Simulation summary

[HSE06 on r2SCAN geometries] amorphous gallium-zinc oxide (1:1 Ga:Zn), Ga atom (neighbours O at 1.83, 1.89 and 1.90 Å; H at 1.62 Å; nearest metal Zn at 2.85 Å; 1.62 Å from the defect) at an O vacancy holding one H (charge +1; as H on metal; the missing O was bonded to 2 Ga and 2 Zn; nearest metals Ga at 1.8 Å, Ga at 2.1 Å, Zn at 2.4 Å, Zn at 2.4 Å and Zn at 3.5 Å) (remark: such values missed their lab check; a learned potential made the glass): C_Q(⁷¹Ga) = 18.1 MHz, electric field gradient asymmetry parameter = 0.65
[r2SCAN] amorphous In-Ga oxide (In:Ga = 1:5), Ga atom (bonded to 4 O; 3.26 Å from the defect) at an O vacancy (charge 0; the missing O was bonded to 3 Ga; nearest metals Ga at 1.4 Å, Ga at 1.7 Å, Ga at 2.8 Å, Ga at 3.1 Å and Ga at 3.3 Å) (remark: such values missed their lab check; a learned potential made the glass; includes a lasting rearrangement of the glass; the sign means little, as η is near 1): C_Q(⁷¹Ga) = 18.8 MHz, electric field gradient asymmetry parameter = 0.90
[r2SCAN with semicore states] amorphous gallium-zinc oxide (5:1 Ga:Zn), Ga atom (bonded to 5 O at 1.84 to 2.12 Å), defect-free, melt-quenched sample 5 (remark: such values missed their lab check; a learned potential made the glass): C_Q(⁷¹Ga) = -25.1 MHz
[r2SCAN] amorphous Ga2O3, Ga atom (bonded to 4 O; 3.98 Å from the defect) at an O vacancy (charge 0; the missing O was bonded to 3 Ga; nearest metals Ga at 1.6 Å, Ga at 1.8 Å, Ga at 2.1 Å, Ga at 3.1 Å and Ga at 3.3 Å) (remark: such values missed their lab check; a learned potential made the glass): C_Q(⁷¹Ga) = -17.1 MHz, electric field gradient asymmetry parameter = 0.75
[HSE06 on r2SCAN geometries] amorphous indium-gallium oxide (1:2 In:Ga), Ga atom (neighbours O at 1.86, 1.92, 2.11 and 2.25 Å; H at 1.53 Å; nearest metal Ga at 2.85 Å; 1.53 Å from the defect) at an O vacancy holding two H (charge 0; as two H on metals; the missing O was bonded to 2 In and 1 Ga; nearest metals Ga at 1.9 Å, Ga at 2.7 Å, In at 2.9 Å, Ga at 3.2 Å and In at 3.3 Å) (remark: such values missed their lab check; a learned potential made the glass): C_Q(⁷¹Ga) = -44.0 MHz, electric field gradient asymmetry parameter = 0.50